crystal, case, theory, remark, result
"hydroxylated monoclinic HfO2(-111), with 2.3 terminal OH and 2.3 bridging OH per nm²", "reaction O-SiMe2(NMe2)* + H2O → O-SiMe2(OH)* + HNMe2 (co-reactant's ligand exchange; following O-H* + SiMe2(NMe2)2 → O-SiMe2(NMe2)* + HNMe2; the grafted Si is bonded to one O of the surface), 1.31 nm² cell", r2SCAN+rVV10, -, "ZPE correction to the activation barrier, relative to the adsorbed state -0.07 eV; zero-point energy correction to the transition-state energy relative to the separated reactants 0.04 eV; ZPE(adsorbed state before reaction) − ZPE(separated reactants) 0.11 eV; change in zero-point energy from the separated reactants to the separated products 0.14 eV"
HCl(ads) on Cl-precovered Ru(0001) with an Cl areal density of 6.9 × 10^14 cm⁻², 1.02 nm² cell, r2SCAN+rVV10//rev-vdW-DF2, the same calculation in rev-vdW-DF2 missed its lab check on clean surfaces; an adsorbed state may be short-lived; it binds differently on the clean surface, adsorption energy difference from the bare surface (positive if weaker) 0.27 eV